Calculated properties

Sr2AuGa (P21/m) was studied in DFT-r2SCAN (remark: metallic, and in good metals electrons carry most of the heat), where its ratio of bulk to shear moduli (K/G) equals 2.77, its P-wave velocity V_P equals 2.98 km/s, its transverse speed of sound equals 1.47 km/s, its average elastic wave velocity v_m equals 1.65 km/s, its Debye temperature θ_D equals 158 K and its κ_L,min equals 0.34 W m-1 K-1.

Within DFT-r2SCAN, La2 Rh4 Sc1 Si3 (P-4m2) (remark: metallic, and in good metals electrons carry most of the heat) is found to have a ratio of bulk to shear moduli (K/G) of 2.75, a P-wave velocity V_P of 5.25 km/s, a transverse speed of sound of 2.60 km/s, an average elastic wave velocity v_m of 2.92 km/s, a Debye temperature θ_D of 329 K and a κ_L,min of 0.84 W m-1 K-1.

C1 N1 Sn1 Zr3 (P-3m1) was studied in DFT-r2SCAN (remark: metallic, and in good metals electrons carry most of the heat), where its ratio of bulk to shear moduli (K/G) equals 1.60, its P-wave velocity V_P equals 6.51 km/s, its transverse speed of sound equals 3.80 km/s, its average elastic wave velocity v_m equals 4.21 km/s, its Debye temperature θ_D equals 499 K and its κ_L,min equals 1.2 W m-1 K-1.

Ni2 Sc3 Y2 (C2/m) was studied in DFT-r2SCAN (remark: metallic, and in good metals electrons carry most of the heat), where its ratio of bulk to shear moduli (K/G) equals 2.43, its P-wave velocity V_P equals 4.45 km/s, its transverse speed of sound equals 2.30 km/s, its average elastic wave velocity v_m equals 2.57 km/s, its Debye temperature θ_D equals 272 K and its κ_L,min equals 0.64 W m-1 K-1.

La3In4Al2 (C2/m) was studied in DFT-r2SCAN (remark: metallic, and in good metals electrons carry most of the heat), where its ratio of bulk to shear moduli (K/G) equals 1.61, its P-wave velocity V_P equals 4.04 km/s, its transverse speed of sound equals 2.35 km/s, its average elastic wave velocity v_m equals 2.61 km/s, its Debye temperature θ_D equals 259 K and its κ_L,min equals 0.54 W m-1 K-1.

Within DFT-r2SCAN, Au5 Pd4 (I4/mmm) (remark: metallic, and in good metals electrons carry most of the heat) is found to have a ratio of bulk to shear moduli (K/G) of 4.15, a P-wave velocity V_P of 3.74 km/s, a transverse speed of sound of 1.59 km/s, an average elastic wave velocity v_m of 1.80 km/s, a Debye temperature θ_D of 212 K and a κ_L,min of 0.60 W m-1 K-1.

Within DFT-r2SCAN, Cr1 Rh6 V1 (P-6m2) (remark: metallic, and in good metals electrons carry most of the heat) is found to have a ratio of bulk to shear moduli (K/G) of 2.01, a P-wave velocity V_P of 6.19 km/s, a transverse speed of sound of 3.38 km/s, an average elastic wave velocity v_m of 3.77 km/s, a Debye temperature θ_D of 473 K and a κ_L,min of 1.3 W m-1 K-1.

B2 Ba1 Ca1 Pd8 (P6/mmm) was studied in DFT-r2SCAN (remark: metallic, and in good metals electrons carry most of the heat), where its ratio of bulk to shear moduli (K/G) equals 2.59, its P-wave velocity V_P equals 4.62 km/s, its transverse speed of sound equals 2.33 km/s, its average elastic wave velocity v_m equals 2.62 km/s, its Debye temperature θ_D equals 305 K and its κ_L,min equals 0.79 W m-1 K-1.

Within DFT-r2SCAN, Ir1 Mg1 Rh2 (Imm2) (remark: metallic, and in good metals electrons carry most of the heat) is found to have a ratio of bulk to shear moduli (K/G) of 2.13, a P-wave velocity V_P of 5.43 km/s, a transverse speed of sound of 2.92 km/s, an average elastic wave velocity v_m of 3.26 km/s, a Debye temperature θ_D of 401 K and a κ_L,min of 1.1 W m-1 K-1.

Mg4 Y3 (I4/mmm) was studied in DFT-r2SCAN (remark: metallic, and in good metals electrons carry most of the heat), where its ratio of bulk to shear moduli (K/G) equals 1.60, its P-wave velocity V_P equals 4.83 km/s, its transverse speed of sound equals 2.82 km/s, its average elastic wave velocity v_m equals 3.12 km/s, its Debye temperature θ_D equals 309 K and its κ_L,min equals 0.64 W m-1 K-1.

Within DFT-r2SCAN, Co3 Ga1 Mg2 (R-3m) (remark: metallic, and in good metals electrons carry most of the heat) is found to have a ratio of bulk to shear moduli (K/G) of 1.71, a P-wave velocity V_P of 5.97 km/s, a transverse speed of sound of 3.42 km/s, an average elastic wave velocity v_m of 3.80 km/s, a Debye temperature θ_D of 470 K and a κ_L,min of 1.2 W m-1 K-1.

Within DFT-r2SCAN, Ag1 N1 Rh1 Sr2 (P4/mmm) (remark: metallic, and in good metals electrons carry most of the heat) is found to have a ratio of bulk to shear moduli (K/G) of 1.93, a P-wave velocity V_P of 4.41 km/s, a transverse speed of sound of 2.44 km/s, an average elastic wave velocity v_m of 2.72 km/s, a Debye temperature θ_D of 288 K and a κ_L,min of 0.65 W m-1 K-1.

TaNb2Te6 (C2/m) was studied in r2SCAN+rVV10 (remark: metallic, and in good metals electrons carry most of the heat), where its ratio of bulk to shear moduli (K/G) equals 1.60, its P-wave velocity V_P equals 3.11 km/s, its transverse speed of sound equals 1.82 km/s, its average elastic wave velocity v_m equals 2.02 km/s, its Debye temperature θ_D equals 201 K and its κ_L,min equals 0.42 W m-1 K-1.

palladium difluoride (P2₁/c) was studied in r2SCAN+rVV10, where its ratio of bulk to shear moduli (K/G) equals 2.68, its P-wave velocity V_P equals 3.15 km/s, its transverse speed of sound equals 1.57 km/s, its average elastic wave velocity v_m equals 1.77 km/s, its Debye temperature θ_D equals 221 K and its κ_L,min equals 0.62 W m-1 K-1.

Mg4 Mn6 O15 Rb1 (Im-3m) was studied in r2SCAN+U (remark: metallic, and in good metals electrons carry most of the heat), where its ratio of bulk to shear moduli (K/G) equals 1.56, its P-wave velocity V_P equals 7.34 km/s, its transverse speed of sound equals 4.32 km/s, its average elastic wave velocity v_m equals 4.78 km/s, its Debye temperature θ_D equals 641 K and its κ_L,min equals 1.8 W m-1 K-1.

Within DFT-r2SCAN, La2Ge (P-62m) (remark: metallic, and in good metals electrons carry most of the heat) is found to have a ratio of bulk to shear moduli (K/G) of 2.20, a P-wave velocity V_P of 3.50 km/s, a transverse speed of sound of 1.86 km/s, an average elastic wave velocity v_m of 2.08 km/s, a Debye temperature θ_D of 197 K and a κ_L,min of 0.41 W m-1 K-1.